DFT results

Crystal; Symmetry; System; Functional; Remark; Surface energy σ [J/m^2]
gamma-MgAgSb; -; (110)-oriented surface, 9.2 Å slab; DFT (PBEsol); -; 0.71
NbGeSb; P4/nmm; (100) surface, 3.7 Å film; PET-OMat-S (machine-learned potential); -; 1.29
InAl₂As₃; P3m1; (112̄0)-oriented surface, 8.2 Å slab; DFT (PBE); doubtful: it includes the strain energy of another functional's geometry; 0.56
Mn₂AlB₂ MAB phase; -; (100)-oriented surface, 5.7 Å slab; DFT (PBEsol); -; 3.51
η-AuSn₄; Ccce; (001)-oriented surface, 6.7 Å slab; DFT (PBEsol); doubtful: it includes the strain energy of another functional's geometry; 0.61
Ag₂Cd; Immm; (110)-oriented surface, 9.8 Å slab; vdW-DF-cx; doubtful: it includes the strain energy of another functional's geometry; 1.05
InN; F4̄3m; (110)-oriented surface, 8.9 Å slab; DFT (r2SCAN); -; 1.53
2H-AlN; -; (101̄0)-oriented surface, 13.5 Å slab; DFT (PBE); doubtful: it includes the strain energy of another functional's geometry; 2.17
wurtzite GaSb; P6₃mc; (101̄0)-oriented surface, 14.9 Å slab; DFT (r2SCAN); -; 0.48
NiSi2; Fm-3m; (111) surface, 12.6 Å film; DFT-LDA; doubtful: it includes the strain energy of another functional's geometry; 1.28
thorutite (ThTi₂O₆); -; (010)-oriented surface, 5.7 Å slab; MACE-MPA-0 (machine-learned potential); -; 0.90
ordered W₀.₂Mo₀.₈C; Amm2; (010)-oriented surface, 7.2 Å slab; DFT (PBEsol); -; 3.76
fluorite-type CoSi₂; Fm3̄m; (111)-oriented surface, 18.4 Å slab; RPBE; doubtful: it includes the strain energy of another functional's geometry; 1.32
Hf₂CN; R3̄m; (112̄0)-oriented surface, 8.0 Å slab; PET-OMat-S (machine-learned potential); -; 2.93
InGaAlP3; P3m1; (11-20) surface, 8.0 Å film; PET-OMAD-S+D3(BJ) (machine-learned potential); -; 1.08
TiSnTe₄; Imma; (110)-oriented surface, 5.7 Å slab; AM05; doubtful: it includes the strain energy of another functional's geometry; 0.21